First-principles data

When TeBr₃ [Cm] is calculated with rVV10, the atomic volume is 33.9 Å^3/atom.